cyclo[CCHCHCHCH] adsorbed on Rh(111) by rev-vdW-DF2 (remark: this method missed its lab check) -> formation energy relative to CH4(g) and H2(g) 4.81 eV
Ir(CH3C(O)CC(CH3)O)(CO)2 adsorbed on Ir(111) precovered with 5.0 O per nm², 1.61 nm² cell by optB88-vdW//rev-vdW-DF2 (remark: the same calculation in rev-vdW-DF2 missed its lab check on clean surfaces) -> formation energy relative to Ir(s), CH4(g), H2O(g) and H2(g) 7.12 eV, coverage-induced change in adsorption energy from the clean surface (positive if weaker) 0.37 eV
interstitial Cl in amorphous InGaZnO4 (cooled at 270 K/ps), at a site where it rests at charge -1 as a chloride ion, with Cl bonded to Zn at 2.27 Å, Zn at 2.31 Å, Zn at 2.80 Å, Fermi level at the conduction band minimum, against ½Cl2 by HISS (remark: a learned potential made the glass; not checked against measurements; one site in one model) -> charged-state formation energy (q = -1) -1.65 eV
SiCl2CH3 on Mo(110) by r2SCAN+rVV10//rev-vdW-DF2 (remark: the same calculation in rev-vdW-DF2 missed its lab check; some starts fell apart, so it may be short-lived) -> ΔEf [CH4(g)/SiH4(g)/HCl(g)/H2(g) reference] -3.69 eV
Ru(cyclo[C(CH(CH2)(CH3))CHCHC(CH3)CHCH])(chd) adsorbed on Ru(10-15), chd: 1,3-cyclohexadiene by optB88-vdW//rev-vdW-DF2 (remark: the same calculation in rev-vdW-DF2 missed its lab check) -> reaction energy of formation from solid ruthenium, gaseous CH4 and gaseous H2 11.09 eV
O vacancy near the interface of amorphous HfO2 on monolayer WS2, 3.2 Å into the amorphous HfO2 from interface 1, at a site bonded to 3 Hf, Fermi level at the VBM of monolayer WS2, against O2 molecules by HISS (remark: one site in one model; a lower structure may be missing; not checked against measurements) -> ΔHf (q = +2) 1.96 eV
atomic H adsorbed on Si-terminated C49-TiSi2(021) (axes a < c < b) by RPBE//rev-vdW-DF2 (remark: the same calculation in rev-vdW-DF2 missed its lab check) -> formation energy w.r.t. H2 gas -0.28 eV